Formula	Symmetry	Case	Method	Work function [eV]
vanadium tungsten silicide VW2Si6	Immm	(010) facet, d_slab = 3.9 Å	GGA-PBEsol	4.43
Ca-Pd compound Ca2Pd3	P4/mbm	(100) facet, d_slab = 10.5 Å	r2SCAN+SOC	3.05